DFT results

When Cr(CO)6 adsorption on OH- and H-covered Si(100)-2×1, one OH and one H per dimer, all OH on the same side of the row (non-dissociative adsorption, θ = 0.85 nm⁻²) is calculated with r2SCAN+rVV10 (remark: the clean slab may have lower forms), the distortion energy of the surface on adsorption is 0.02 eV, the E_def(adsorbate) is 0.01 eV, the interaction energy (E_int) of the distorted fragments, adsorbate and surface is -0.53 eV and the non-local van der Waals contribution to the adsorption energy is -0.36 eV.
When GaMe2(OiPr) adsorbed on hydroxylated α-Al2O3(0001), with 15.3 bridging OH per nm² (coverage 0.73 per nm², intact) is calculated with r2SCAN+rVV10, the distortion energy of the surface on adsorption is 0.43 eV, the E_def(adsorbate) is 0.84 eV, the interaction energy (E_int) of the distorted fragments, adsorbate and surface is -3.08 eV and the non-local van der Waals contribution to the adsorption energy is -0.55 eV.
We ran r2SCAN+rVV10 on RuO4 adsorbed on dehydrated a-SiO2 with strained, exposed Si sites and a free OH density of 1.4 nm⁻² (non-dissociative adsorption, θ = 0.69 nm⁻²) (remark: one small patch, and a learned potential made the glass; the surface is metastable, as it has a lower form) and found that its distortion energy of the surface on adsorption is 1.31 eV, its E_def(adsorbate) is 0.71 eV, its interaction energy (E_int) of the distorted fragments, adsorbate and surface is -2.93 eV, its non-local van der Waals contribution to the adsorption energy is -0.32 eV, its zero-point energy change upon adsorption (ΔZPE) is 0.05 eV and its maximum adsorbate vibrational wavenumber (harmonic approximation) is 986 cm-1.
When NH3 on aminated monoclinic-phase HfO2(001), 3.8 μ₂-NH2 and 3.8 μ₂-OH per nm² (non-dissociative adsorption, θ = 0.95 nm⁻²) is calculated with r2SCAN+rVV10 (remark: the surface is metastable, as it has a lower form), the distortion energy of the surface on adsorption is 0.24 eV, the E_def(adsorbate) is 0.01 eV, the interaction energy (E_int) of the distorted fragments, adsorbate and surface is -1.21 eV, the non-local van der Waals contribution to the adsorption energy is -0.18 eV, the zero-point energy change upon adsorption (ΔZPE) is 0.12 eV and the maximum adsorbate vibrational wavenumber (harmonic approximation) is 3582 cm-1.